When C2H4N2NiO4 in P21/c is calculated with N12 (remark: not the ground state; doubtful: it includes the strain energy of another functional's geometry), the formation energy is -0.74 eV per atom.
When MgCuGaTe3 in Cm, no. 8 (on the lattice of MgCuInTe3) is calculated with DFT (PBEsol), the bulk modulus is 35 GPa.
When Cu9Se8 in Fm-3m, no. 225 is calculated with HSE06 hybrid DFT, the calculated band gap is 0.00 eV.
We ran r2SCAN meta-GGA on TcCuF6 in R-3, no. 148 (-1.5% biaxial strain in the (0001) plane) and found that its strain normal to the (0001) plane is 1.252 %.